We ran r2SCAN+rVV10 on Ta8As3Se (P4mm) and found that its D_calc is 13.58 g/cm^3, its energy relative to the most stable decomposition products is 55 meV per atom, its cohesive energy (E_coh) is 7.01 eV atom⁻¹ and its DOS at EF is 0.35 per eV per atom.
When CsNi20Sn4Te8 (P4/mmm) is calculated with r2SCAN+rVV10, the D_calc is 6.84 g/cm^3, the energy relative to the most stable decomposition products is 21 meV per atom, the cohesive energy (E_coh) is 4.27 eV atom⁻¹ and the DOS at EF is 0.51 per eV per atom.
When MgTe (phase not stated) is measured, the cohesive energy is 571 kJ/mol (heats of formation). When MgTe (wurtzite, P63mc) is measured, the density is 3.85 g/cm³. We ran r2SCAN on NiAs-type MgTe (P6_3/mmc) and found that its D_calc is 4.80 g/cm^3 and its cohesive energy (E_coh) is 2.99 eV atom⁻¹.
We ran r2SCAN on Re2Au7Al2Si2 (I4/mmm) and found that its D_calc is 15.18 g/cm^3, its energy relative to the most stable decomposition products is 9 meV per atom, its cohesive energy (E_coh) is 4.53 eV atom⁻¹ and its DOS at EF is 0.20 per eV per atom.
When BeAu2O3(OH)F (Cmcm) is calculated with r2SCAN+rVV10, the D_calc is 7.35 g/cm^3, the energy relative to the most stable decomposition products is 43 meV per atom and the cohesive energy (E_coh) is 4.07 eV atom⁻¹.
When K3AgSn3Se8 (P4/nbm) is measured, the density is 4.592 g/cm³ (tetragonal, single crystal, calculated from X-ray cell). We ran r2SCAN+rVV10 on K3AgSn3Se8 (P4/nbm) and found that its D_calc is 4.60 g/cm^3, its energy relative to the most stable decomposition products is 2 meV per atom and its cohesive energy (E_coh) is 3.32 eV atom⁻¹.
When NaLiAl2Te4 (I-4) is calculated with r2SCAN+rVV10, the D_calc is 3.88 g/cm^3, the energy relative to the most stable decomposition products is 21 meV per atom and the cohesive energy (E_coh) is 3.33 eV atom⁻¹.
When NiTe3 (C2/m) is calculated with r2SCAN+rVV10, the D_calc is 7.54 g/cm^3, the energy relative to the most stable decomposition products is 107 meV per atom, the cohesive energy (E_coh) is 3.18 eV atom⁻¹ and the DOS at EF is 0.54 per eV per atom.
We ran r2SCAN on Li3Fe6Ge4 (Immm) and found that its D_calc is 6.03 g/cm^3, its cohesive energy (E_coh) is 3.73 eV atom⁻¹ and its DOS at EF is 0.572 per eV per atom.
Measurements on Pd (Fm-3m) find a density of 12.02 g/cm³ (wrought metal) and a cohesive energy of 376.6 kJ/mol, or 3.903 eV per atom (enthalpy of atomisation). When Pd is calculated with r2SCAN, the D_calc is 11.80 g/cm^3, the cohesive energy (E_coh) is 4.10 eV atom⁻¹ and the DOS at EF is 1.379 per eV per atom.
We ran r2SCAN on Th2Ge2SiTe (Ama2) and found that its D_calc is 8.38 g/cm^3, its energy relative to the most stable decomposition products is 32 meV per atom, its cohesive energy (E_coh) is 5.30 eV atom⁻¹ and its DOS at EF is 0.26 per eV per atom.
We ran r2SCAN+rVV10 on Sc6HfZr2N6 (P-31m) and found that its D_calc is 5.57 g/cm^3, its energy relative to the most stable decomposition products is 75 meV per atom, its cohesive energy (E_coh) is 6.59 eV atom⁻¹ and its DOS at EF is 0.32 per eV per atom.